DFT results

formula  system  theory  remark  result
4-atom Cu nanocluster on Mo(110) with O occupying threefold hollows in a (2×1) superstructure at 50% of a monolayer  most stable three-dimensional or standing geometry  r2SCAN+rVV10  -  minimum Cu–Cu distance within the cluster 2.32 Å; d_min to surface O 1.90 Å; overall charge state of the cluster from Bader charge analysis 0.46 e; Hirshfeld-partitioned net spin moment on the supported cluster 0.0 μB; binding energy of the cluster to the surface, relative to the free cluster in the same frozen geometry (positive if bound) 6.63 eV
5-atom Cu cluster on the Ag(111) surface  most stable three-dimensional or standing geometry  r2SCAN+rVV10  -  minimum Cu–Cu distance within the cluster 2.30 Å; d_min to surface Ag 2.55 Å; overall charge state of the cluster from Bader charge analysis 0.16 e; Hirshfeld-partitioned net spin moment on the supported cluster 0.0 μB; binding energy of the cluster to the surface, relative to the free cluster in the same frozen geometry (positive if bound) 6.82 eV
Cu_5 on clean ZrN(100)  most stable isomer lying flat on the surface  r2SCAN+rVV10  the flat form isn't level  minimum Cu–Cu distance within the cluster 2.33 Å; d_min to surface N 1.93 Å; overall charge state of the cluster from Bader charge analysis -1.08 e; Hirshfeld-partitioned net spin moment on the supported cluster 0.0 μB; binding energy of the cluster to the surface, relative to the free cluster in the same frozen geometry (positive if bound) 7.14 eV
cluster of 3 Cu atoms on adsorbate-free Ge(100) in the p(2×2) buckled-dimer reconstruction  most stable three-dimensional or standing geometry  r2SCAN+rVV10  may include a change of the surface itself; an atom lies within the surface  minimum Cu–Cu distance within the cluster 2.52 Å; d_min to surface Ge 2.37 Å; overall charge state of the cluster from Bader charge analysis 0.28 e; Hirshfeld-partitioned net spin moment on the supported cluster 0.0 μB; binding energy of the cluster to the surface, relative to the free cluster in the same frozen geometry (positive if bound) 7.01 eV